DFT results

Al2IBr (C2/m), on the lattice of Ga2IBr by HSE06+D3(BJ) -> calculated band gap 1.11 eV
W2MoSe4Te2 (P-6m2) by HSE06 -> calculated band gap 1.19 eV
NaLiV2Se3S (C2/m), +3% biaxial strain in the (001) plane by r2SCAN -> cell volume per atom 18.1 Å3/atom
CdZn6Se7 (R3m) by r2SCAN+SOC -> cell volume per atom 23.5 Å3/atom
C3H12InN (R3m) by r2SCAN+D3(BJ) -> cell volume per atom 10.0 Å3/atom
FePd4Ni4 (C2/m), -1% equibiaxial strain in (100) by r2SCAN -> density of states within about 0.2 eV of the Fermi energy 0.880 states/eV per atom, spin polarization near the Fermi level -74.47 %, maximum site-projected spin moment 3.442 Bohr magnetons, energy difference ΔE with respect to the unstrained lattice 2.668 meV/atom, average in-plane stress (tensile positive) -3.408 GPa
Ba4Zr3Se10 (I4/mmm) by evGW@r2SCAN -> calculated band gap 0.85 eV
GdOH (R-3m), -1.5% equibiaxial strain in (0001) by HSE06 -> calculated band gap 3.52 eV
CrRh2Pb (I4/mmm), ε_biax = +2% in the (001) plane, all other strains zero by r2SCAN -> optical reflectivity at a wavelength of 589 nm 62.13 %, refractive index at a wavelength of 589 nm 3.654, k at 589 nm 4.115, refractive index at a wavelength of 193 nm 1.546, k at 193 nm 1.941
CsLiZrF6 (P312), +3% equibiaxial strain in (0001) by PBEsol -> harmonic mean of the directional hole effective masses 2.802 m₀, energy difference ΔE with respect to the unstrained lattice 4.640 meV/atom, average in-plane stress (tensile positive) 1.300 GPa
NbV2Ge6 (C222), -0.75% equibiaxial strain in (010) by SevenNet-0 (machine-learned potential) -> cell volume per atom 15.5 Å3/atom
FeCoIn (I4mm) by r2SCAN -> cell volume per atom 14.5 Å3/atom
CrV2MoN4 (P3m1), P3m1 atomic arrangement with 4% mixed pairs by AM05 -> calculated band gap 0.00 eV
Ru4CuGa5 (P4/mmm) by PET-MAD-S 1.6 (machine-learned potential) -> elastic stiffness constant C44 73.39 GPa, Voigt-Reuss-Hill Poisson ratio ν_VRH 0.303, polycrystalline longitudinal sound velocity 5.159 km/s, aggregate shear-wave velocity VS 2.744 km/s, Debye temperature ΘD from the average sound velocity 384.1 K
TiTa4Fe5 (P4/mmm), -2.4% biaxial strain in the (001) plane by PBEsol (remark: doubtful) -> total magnetic moment per atom 0.34 μ_B/atom
LaIrGa2 (Cmcm) by PBEsol -> Debye temperature ΘD from the average sound velocity 200.6 K